Calculations on the RuTeSe (010) surface [Pmn2$_1$] (slab thickness = 6.2 Å) with GGA-PBEsol yield a work function of 4.7 eV.

With GGA-PBE, we obtain for a neutral vacant Zn site in CdZnO$_2$ [Pmm2] (biaxially strained by +1% in the (100) plane (ordered-cell indices), supercell of 32 atoms) (remark: doubtful: the moment doesn't fit the electron count, so bands are partly filled on this k-mesh) a net spin moment of the cell of 1.646 μB and a largest spin moment on one atom of 0.185 μB.

With GGA-PBE, we obtain for baddeleyite TiO$_2$ a formation energy of -3.0 eV/atom. Experiment gives TiO2 (phase not stated) a formation enthalpy of -944 kJ/mol (298 K).

Calculations on a neutral vacant Sn site in TiSnS$_4$ [I$\bar{4}$] (30-atom simulation cell) with LDA yield a mean outward shift of the defect site's first shell of neighbours of -0.893 Å and a largest shift of a host atom of 1.242 Å.